Simulation summary

Crystal; Space group; System; Theory; Remark; Fermi contact hyperfine coupling of ⁴⁵Sc [MHz]; Anisotropic hyperfine constant b of ⁴⁵Sc (A∥ = a + 2b) [MHz]
wurtzite gallium mononitride; -; Sc replacing Ga next to Zn replacing Ga, charge 0, spin 1/2, about Cs symmetry, nucleus: Sc with 4 N at 2.06 Å, part of the defect, 5.05 Å from the atom with the most spin; HSE06; transition-metal guests' couplings missed their lab check; 11.4; 2.74
ordered Hf0.5Zr0.5O2; Pc; Al replacing Zr next to Sc replacing Hf, polar orthorhombic phase, Hf and Zr in alternate (001) planes, charge -1, spin 1/2, about C1 symmetry, nucleus: Sc with 7 O at 2.04 to 2.41 Å, part of the defect, 2.41 Å from the atom with the most spin; PBEsol on HSE06 geometries; "transition-metal guests' couplings missed their lab check; this charge is never the stable one"; -3.68; 0.95
cassiterite (tin(IV) oxide); -; Sc replacing Sn, charge +1, spin 1, about C2v symmetry, nucleus: Sc with 6 O at 2.01 to 2.27 Å, part of the defect, 2.27 Å from the atom with the most spin; PBEsol on HSE06 geometries; "transition-metal guests' couplings missed their lab check; not a gapped ground state in this method"; -6.81; -0.11